{"formula": "Rh2IrAl3", "sg": "P4/mmm, tetragonal", "xc": "r2SCAN", "average interband contribution to Im(ε) in the 800–2500 nm range": 21}
{"formula": "Ta2Ni2Ga", "sg": "Cmmm, orthorhombic", "xc": "r2SCAN", "average interband contribution to Im(ε) in the 800–2500 nm range": 35}
{"formula": "Sr2CaPd2", "sg": "P4/mbm, tetragonal", "xc": "r2SCAN", "average interband contribution to Im(ε) in the 800–2500 nm range": 34}
{"formula": "Y5ZnTe4", "sg": "I4/m, tetragonal", "xc": "r2SCAN+rVV10", "average interband contribution to Im(ε) in the 800–2500 nm range": 21}
{"formula": "LaIr", "sg": "Cmcm", "xc": "r2SCAN", "average interband contribution to Im(ε) in the 800–2500 nm range": 41}
{"formula": "Pd2PtCu", "sg": "Cmmm", "xc": "r2SCAN", "average interband contribution to Im(ε) in the 800–2500 nm range": 41}
{"formula": "CaZnGa2Al", "sg": "I-4m2, tetragonal", "xc": "r2SCAN", "average interband contribution to Im(ε) in the 800–2500 nm range": 16}
{"formula": "Ta3Ru4Zn", "sg": "P4/mmm, tetragonal", "xc": "r2SCAN", "average interband contribution to Im(ε) in the 800–2500 nm range": 25}
{"formula": "Ti5Ni4P4", "sg": "I4/m, tetragonal", "xc": "r2SCAN", "average interband contribution to Im(ε) in the 800–2500 nm range": 36}
{"formula": "RhIrTe4", "sg": "P2/m, monoclinic", "xc": "r2SCAN+rVV10", "average interband contribution to Im(ε) in the 800–2500 nm range": 22}
{"formula": "LiCu2Si", "sg": "Fm-3m, cubic", "xc": "r2SCAN", "average interband contribution to Im(ε) in the 800–2500 nm range": 6.8}
{"formula": "ScTi3Ga3", "sg": "P63/m, hexagonal", "xc": "r2SCAN", "average interband contribution to Im(ε) in the 800–2500 nm range": 37}
{"formula": "RhPt3", "sg": "I4/mmm, tetragonal", "xc": "r2SCAN", "average interband contribution to Im(ε) in the 800–2500 nm range": 68}
{"formula": "Pt2HfSi", "sg": "Cmcm, orthorhombic", "xc": "r2SCAN", "average interband contribution to Im(ε) in the 800–2500 nm range": 11}
{"formula": "CrPdAs", "sg": "P-62m", "xc": "r2SCAN", "average interband contribution to Im(ε) in the 800–2500 nm range": 20}
{"formula": "Pd8InBi2", "sg": "Immm, orthorhombic", "xc": "r2SCAN", "average interband contribution to Im(ε) in the 800–2500 nm range": 43}
{"formula": "YIrB4", "sg": "Cmmm", "xc": "r2SCAN", "average interband contribution to Im(ε) in the 800–2500 nm range": 13}
{"formula": "Ca2Zn2Ge3", "sg": "Cmcm, orthorhombic", "xc": "r2SCAN", "average interband contribution to Im(ε) in the 800–2500 nm range": 21}
{"formula": "HfVAl2", "sg": "P4/mmm, tetragonal", "xc": "r2SCAN", "average interband contribution to Im(ε) in the 800–2500 nm range": 37}
{"formula": "NiRh4Ga5", "sg": "P4/mmm", "xc": "r2SCAN", "average interband contribution to Im(ε) in the 800–2500 nm range": 28}
{"formula": "Mg2Pd9Au", "sg": "P4/mmm, tetragonal", "xc": "r2SCAN", "average interband contribution to Im(ε) in the 800–2500 nm range": 47}
{"formula": "TbGa2", "sg": "P6/mmm, hexagonal", "xc": "r2SCAN", "average interband contribution to Im(ε) in the 800–2500 nm range": 10}
{"formula": "BaPt2Si2", "sg": "C2/m, monoclinic", "xc": "r2SCAN", "average interband contribution to Im(ε) in the 800–2500 nm range": 11}
{"formula": "Mn2TiAl", "sg": "P4/mmm, tetragonal", "xc": "r2SCAN", "average interband contribution to Im(ε) in the 800–2500 nm range": 27}